Calculated properties

[HSE06 hybrid DFT] MgHg4Te5 (space group Cm), In substituting for Hg (site 3 of 4), 1 in 12: calculated width of the largest electronic gap close to EF = 0.204 eV, calculated energy of the lowest unoccupied state relative to the highest occupied state = 0.000 eV
[LDA+U] murdochite-type MnMg6O8: calculated width of the largest electronic gap close to EF = 2.536 eV, calculated energy of the lowest unoccupied state relative to the highest occupied state = 2.536 eV
[HSE06 hybrid DFT] Ag2SrBaTe2F2 (space group P4mm, #99), F-site H, on 1 of 8 sublattice sites: calculated width of the largest electronic gap close to EF = 2.414 eV, calculated energy of the lowest unoccupied state relative to the highest occupied state = 2.414 eV
[HSE06 hybrid DFT] sodium hexafluoronickelate(III) (space group P21/c, #14), F-site O (site 2 of 3), on 1 of 24 sublattice sites: calculated width of the largest electronic gap close to EF = 3.142 eV, calculated energy of the lowest unoccupied state relative to the highest occupied state = 3.142 eV, total spin magnetic moment of the cell = 5 μB, largest on-site spin moment = 0.917 μB